First-principles data

[ωB97X-D3(BJ)] gaseous Si(GeH3)Cl3⁻, doublet, anion of: trichloro(germyl)silane: largest Cl-Si-Ge angle = 104 degrees